Compound & System & Method & Remark & IIR per cell (E ⊥ surface) [km/mol] \\
\hline
bare Si(001)-2×1 & band of the antisymmetric deformation of SiH3 bonded to Si (mixed with the scissor of SiH2 bonded to C and Si; 2 modes per cell) at the reacting site after the step Si2H6(g) → Si2H5* + H* (at the two atoms of one dimer (bare Si and bare C)), cell area 2.4 nm² & r²SCAN+rVV10 & not checked against measurements; this method's intensities are noisy on Si and Ge, and weak ones by twofold or more; the product may have lower forms & 46 \\
a-SiO2 with 4.1 surface OH sites per nm² & band of the antisymmetric Si-O stretch of O bonded to C and Si (mixed with the skeletal bend at Si bonded to C and three O; one mode per cell) at the reacting site after the step O-H* + SiPh(OMe)3 → O-SiPh(OMe)2* + MeOH, cell area 1.5 nm² & DFT-PBEsol & not checked against measurements; one small patch, and a learned potential made the glass; the product may have lower forms & 40 \\